## Rh(111)/GaGeTe(0001) interface
r²SCAN+rVV10 results
minimum atom–atom distance between film and substrate: 2.54 Å
interface dipole: 0.912 eV

## Pd(100)/trigonal La₂O₃(0001) interface, lattice match 3
r²SCAN+rVV10 results
minimum atom–atom distance between film and substrate: 2.04 Å
interface dipole: 0.931 eV

## Li(110)/ThIr₅(112̄1) interface
r²SCAN+rVV10 results
W_sep: 2.93 J/m2
minimum atom–atom distance between film and substrate: 2.47 Å
contact potential: -1.63 eV

## P21/m HfTe3(001) on Pa-3 FeS2(100)
r²SCAN+rVV10 results
minimum atom–atom distance between film and substrate: 3.25 Å
interface dipole: -0.152 eV

## SnF₃(110)/YNiBi(110) heterostructure, lattice match 2
r²SCAN+rVV10 with HSE06 band edges results
valence band offset ΔE_v (positive if lower in YNiBi): -2.69 eV
conduction band offset ΔE_c (positive if lower in YNiBi): 1.06 eV

## Fd-3m ZnCr2O4(100) on F-43m GaAs(100)
r²SCAN+rVV10 results
W_sep: 1.72 J/m2
minimum atom–atom distance between film and substrate: 1.92 Å
interface dipole: 0.516 eV

## LiCu₄ (I4/m), (121) surface
DFT-r2SCAN results
E_surf: 1.30 J/m2

## K₀.₅Ag₀.₅NbO₃/Sr₀.₅Pb₀.₅TiO₃ interface on a (001) KTa₀.₅Sb₀.₅O₃ substrate
a dielectric-dependent hybrid with spin–orbit coupling results
remark: this method failed a lab check: barrier for electrons
conduction band offset ΔE_c (positive if lower in K₀.₅Ag₀.₅NbO₃): 0.522 eV

## R-3 Zn2SiO4(12-3-1) on R-3m SnSb2Te4(0001), fit 2
r²SCAN+rVV10 with HSE06 band edges results
valence band offset ΔE_v (positive if lower in SnSb₂Te₄): -2.60 eV
conduction band offset ΔE_c (positive if lower in SnSb₂Te₄): 2.03 eV

## Ag₂SiS₃(101̄)/ZrSiO₄(100) interface
r²SCAN+rVV10 results
W_sep: 0.460 J/m2
minimum atom–atom distance between film and substrate: 1.70 Å
interface dipole: 1.12 eV

## VRh₃(110)/Y₂O₃(110) interface
r²SCAN+rVV10 results
remark: this method failed a lab check: work of separation
W_sep: 2.52 J/m2

## InP(110)/TiCoSb(110) heterostructure
r²SCAN+rVV10 with HSE06 band edges results
valence band offset ΔE_v (positive if lower in TiCoSb): -0.604 eV
conduction band offset ΔE_c (positive if lower in TiCoSb): -0.622 eV

## cubic GaN(110)/AlP(110) heterostructure
r²SCAN+rVV10 with HSE06 band edges results
valence band offset ΔE_v (positive if lower in AlP): -0.693 eV
conduction band offset ΔE_c (positive if lower in AlP): 0.0456 eV

## InGaAs (12.5% In)/GaAsSb (12.5% Sb) interface on a (001) GaAs substrate
HSE06 with spin–orbit coupling results
conduction band offset ΔE_c (positive if lower in In₀.₁₂₅Ga₀.₈₇₅As): 0.115 eV
valence band offset ΔE_v (positive if lower in GaAs₀.₈₇₅Sb₀.₁₂₅): -0.148 eV
theoretical band gap of In₀.₁₂₅Ga₀.₈₇₅As: 1.09 eV
theoretical band gap of GaAs₀.₈₇₅Sb₀.₁₂₅: 1.06 eV

## Cd(0001) on NaCl(110) (rock salt structure)
r²SCAN+rVV10 with HSE06 band edges results
electron barrier height: 2.64 eV

## IrF₃(011̄2)/CuInSe₂(101) heterostructure
r²SCAN+rVV10 with HSE06 band edges results
valence band offset ΔE_v (positive if lower in CuInSe₂): -0.285 eV
conduction band offset ΔE_c (positive if lower in CuInSe₂): 2.20 eV

## Sc₆Sn₂O (Fm3̄m)
DFT-r2SCAN results
crystallographic density D_x: 4.84 g/cm3
energy above the lowest-energy combination of other phases: 47 meV atom⁻¹
cohesive energy: 4.84 eV per atom
DOS(E_F): 0.53 per eV per atom

## K₃As(101̄0)/ZnGa₂O₄(111) interface
r²SCAN+rVV10 results
W_sep: 2.20 J/m2
minimum atom–atom distance between film and substrate: 2.28 Å
interface dipole: -0.624 eV

## LaGa₂Al₂ (I4/mmm)
DFT-r2SCAN results
G: 37 GPa
elastic modulus (E): 96 GPa

## Zr(101̄0)/TaS₃(101̄) interface
r²SCAN+rVV10 results
W_sep: 4.24 J/m2
minimum atom–atom distance between film and substrate: 2.50 Å
contact potential: -1.06 eV

## Ni₂Si/InAs(100) Schottky contact
DFT-r2SCAN results
interface energy per unit area: 1.36 J/m2

## Ag(001) on rutile-structured ZnF₂(110)
r²SCAN+rVV10 with HSE06 band edges results
electron barrier height: 0.979 eV

## Pd(001) on Mo2C(110) (ζ-Fe2N structure)
r²SCAN+rVV10 results
W_sep: 4.20 J/m2
work of adhesion (limited to the metal's work of cohesion): 4.20 J/m2
contact angle θ: 0 deg
vertical distance across the interface: 1.46 Å

## MgSSe (12.5% Se)/Hg₀.₅Zn₀.₀₆₂₅Cd₀.₄₃₇₅S interface on a (001) GaAs substrate
HSE06 with spin–orbit coupling results
conduction band offset ΔE_c (positive if lower in MgS₀.₈₇₅Se₀.₁₂₅): -2.05 eV
valence band offset ΔE_v (positive if lower in Hg₀.₅Zn₀.₀₆₂₅Cd₀.₄₃₇₅S): -1.05 eV
theoretical band gap of MgS₀.₈₇₅Se₀.₁₂₅: 4.23 eV
theoretical band gap of Hg₀.₅Zn₀.₀₆₂₅Cd₀.₄₃₇₅S: 1.13 eV

## Fm-3m CaSe(100) on R-3m KHoS2(10-14)
r²SCAN+rVV10 with HSE06 band edges results
remark: 4f levels left out
valence band offset ΔE_v (positive if lower in KHoS₂): 0.644 eV
conduction band offset ΔE_c (positive if lower in KHoS₂): 0.311 eV

## BaMg₂Sb₂(0001)/MoSe₂(0001) heterostructure
r²SCAN+rVV10 with HSE06 band edges results
valence band offset ΔE_v (positive if lower in MoSe₂): 0.928 eV
conduction band offset ΔE_c (positive if lower in MoSe₂): 0.693 eV

## Bi₂Al₄O₉(010)/tetragonal BaTiO₃(110) heterostructure, lattice match 3
r²SCAN+rVV10 with HSE06 band edges results
valence band offset ΔE_v (positive if lower in BaTiO₃): -0.304 eV
conduction band offset ΔE_c (positive if lower in BaTiO₃): 0.272 eV

## NiSb(101̄0)/bcc W(100) interface, lattice match 2
r²SCAN+rVV10 results
W_sep: 3.33 J/m2
minimum atom–atom distance between film and substrate: 2.57 Å
contact potential: 0.345 eV

## Hf(101̄0)/SrCaSn(101) interface, lattice match 2
r²SCAN+rVV10 results
remark: this method failed a lab check: work of separation
W_sep: 1.94 J/m2

## NaInSe₂(011̄2)/hexagonal MoTe₂(0001) interface
r²SCAN+rVV10 results
W_sep: 0.182 J/m2
minimum atom–atom distance between film and substrate: 3.49 Å
interface dipole: -0.0527 eV

## Ag(111)/RbDyO₂(101̄4) interface
r²SCAN+rVV10 results
minimum atom–atom distance between film and substrate: 2.37 Å
interface dipole: 2.18 eV

## FeGa₃(001)/YCuO₂(112̄2) heterostructure
r²SCAN+rVV10 with HSE06 band edges results
valence band offset ΔE_v (positive if lower in YCuO₂): 1.60 eV
conduction band offset ΔE_c (positive if lower in YCuO₂): -1.41 eV